Simulation summary

[r²SCAN] TaTiGaO6 [P42nm] (remark: has imaginary modes; without LO-TO splitting): top optical phonon = 848 cm⁻¹
[HSE06+SOC] MgPbF6 [R-3], CB electrons: Seebeck coefficient at 300 K (doping 1e+18 per cm³) = -467 μV/K, Seebeck coefficient at 300 K (doping 1e+19 per cm³) = -273 μV/K, Seebeck coefficient at 300 K (doping 1e+20 per cm³) = -106 μV/K, Seebeck coefficient at 300 K (doping 1e+21 per cm³) = -26 μV/K